Computed values

Sc4CuC2Bi (P-6m2)
functional: r²SCAN
D(E$_{F}$) with spin-orbit interaction: 0.36 per eV per atom

Fe$_{2}$Ba$_{2}$Si$_{2}$C (C2/m)
functional: r²SCAN
maximum sphere-projected spin moment: 1.61 Bohr magnetons